Ca2LaFeO6 in R-3, neutral H interstitial, 40-atom cell, from the pure elements by optPBE-vdW (remark: not the ground state; doubtful: it includes the strain energy of another functional's geometry) -> defect formation enthalpy ΔHf -0.40 eV
Au3Cu5 in Cmmm, V_Cu× (site 1 of 3), 32-atom cell, Cu-rich growth conditions by PET-MAD-S 1.6 (machine-learned potential) -> defect formation enthalpy ΔHf 1.00 eV
IrLa6Te2 in P31m, V_Te×, supercell size: 27 atoms, reference: pure elements by r2SCAN+D3(BJ) -> defect formation enthalpy ΔHf 4.82 eV
As3La4Se in P2/c, V_La× (next to 4 As and 2 Se), supercell size: 32 atoms, reference: pure elements by DFT-LDA (remark: doubtful: it includes the strain energy of another functional's geometry) -> defect formation enthalpy ΔHf 5.03 eV
YRuRh2C in P4/mmm, neutral Ru-on-Rh antisite, 30-atom cell, from the pure elements by PET-OMat-S (machine-learned potential) -> defect formation enthalpy ΔHf 0.51 eV
Ga3Al2N4P in Cm, neutral P-on-Ga antisite (site 3 of 3), 30-atom cell, from the pure elements by r2SCAN+D4 (remark: doubtful: it includes the strain energy of another functional's geometry) -> defect formation enthalpy ΔHf 2.85 eV
S2Ti in I4/m, S_Ti×, 36-atom cell, Ti-rich growth conditions by PET-OMat-S (machine-learned potential) -> defect formation enthalpy ΔHf 7.18 eV
ScGaAlN3 in P63mc, neutral Sc-on-Ga antisite, 36-atom cell, from the pure elements by r2SCAN+D3(BJ) -> defect formation enthalpy ΔHf -2.54 eV
YbRh2Si2 in I4/mmm, neutral Si vacancy, 25-atom cell, from the pure elements by MACE-MPA-0 (machine-learned potential) -> defect formation enthalpy ΔHf 2.88 eV
AlAu4Mg2Sr in R-3m, Al_i×, supercell size: 32 atoms, reference: pure elements by DFT (PBEsol) -> defect formation enthalpy ΔHf 0.30 eV
Pt3S2Se2Te2 in P3m1, V_Se× (site 2 of 2), supercell size: 36 atoms, reference: pure elements by r2SCAN+rVV10 -> defect formation enthalpy ΔHf 2.07 eV
In2OY4 in I4/mmm, Y_In×, supercell size: 35 atoms, reference: pure elements by r2SCAN+D3(BJ) -> defect formation enthalpy ΔHf 3.62 eV